DFT results

At the HSE06 level, Bi1 Na2 Te4 Y1 in P2/m, #10 shows a volume of 32 Å³/atom.